formula & system & functional & remark & charge state of lowest formation energy over the whole Si band gap [e] \\
\hline
structural model 3 of the Si(001)/SiO2 interface & Si dangling bond (backed by three Si, a centre of the Pb family) with added CH3 near the interface, in the silicon, 0.9 Å away from interface 1 & DFT (r2SCAN) & one site in one model; shallow levels aren't counted; a lower structure may be missing; its depth differs with its charge & 0.00 \\